crystal	case	method	remark	activation energy from the adsorbed reactant [eV]
dissociation of adsorbed Mo(CH3C(CH2)(CH3)N)((CH3)3CN) into Mo((CH3)3CN)* and CH3C(CH2)(CH3)N* on Mo(110)	-	optB88-vdW//rev-vdW-DF2	the same calculation in rev-vdW-DF2 missed its lab check; a ligand is bound by another atom than usual; the saddle has no imaginary mode on a rigid slab; the barrier may be too low, as DFT didn't follow the whole path	0.89
reaction Al(Me-amd)(CH3)* → Al(CH3)* + Me-amd* on Ru(10-11)	Me-amd: N,N'-dimethylacetamidinate	r2SCAN+rVV10//rev-vdW-DF2	the same calculation in rev-vdW-DF2 missed its lab check	0.33